DFT results

Compound	Space group	Case	Method	Result	lab value
Ag2CdGeS4	Pna21	-	HSE06	formation energy -0.46 eV atom⁻¹	-
Cu2ZnSiSeS3	Cm, no. 8	-	r2SCAN	density 4.41 g cm⁻³; decomposition energy ΔE_d (compound minus competing phases) 10 meV per atom; cohesive energy (E_coh) 3.79 eV atom⁻¹	-
A15 Nb3Pt	Pm-3n	interstitial H	r2SCAN	H binding energy (one added atom) 0.08 eV; V(host + one H atom) − V(host) 2.7 Å3; total magnetic moment of the cell with one extra H atom relative to the pristine cell 0.00 μB	-
zinc-blende GaSb	F-43m	start: r²SCAN	G₀W₀@r2SCAN	minimum direct G0W0 band gap (r2SCAN starting point) 0.92 eV; G₀W₀/r²SCAN gap difference E_g(direct) − E_g(fundamental) 0.00 eV	band gap 0.72 eV (sphalerite)